[rev-vdW-DF2] the reaction Ir(EtCp)(chd)* + O* → Ir(chd)* + cyclo[C(CH2CH3)(O)CHCHCHCH]* on Ir(111), chd: 1,3-cyclohexadiene (remark: this method missed its lab check; the path may rise further; only an estimate, as no saddle converged): reaction barrier referenced to the separately adsorbed reactants = 0.99 eV
[optB88-vdW//rev-vdW-DF2] the reaction CH2CH(CH2)O* + O* → CH2CH(CH)O* + OH* on Mo(111) (remark: the same calculation in rev-vdW-DF2 missed its lab check): reaction barrier referenced to the separately adsorbed reactants = 1.34 eV
[r2SCAN+rVV10//rev-vdW-DF2] surface step RhH* + H* → Rh* + H₂* on the Rh(111) surface (remark: the same calculation in rev-vdW-DF2 missed its lab check; the slab's lower magnetic state isn't used): reaction barrier referenced to the separately adsorbed reactants = 0.72 eV
[r2SCAN+rVV10//rev-vdW-DF2] the reaction Al(C2H5)3* + CoCl2* → Al(C2H5)3Cl* + CoCl* on Al/Co-terminated CoAl(110) (remark: the same calculation in rev-vdW-DF2 missed its lab check; the energy of spin polarization is rev-vdW-DF2's; may be too high, as its change with spin is borrowed; only an estimate, as no saddle converged; the slab's lower magnetic state isn't used): reaction barrier referenced to the separately adsorbed reactants = 0.07 eV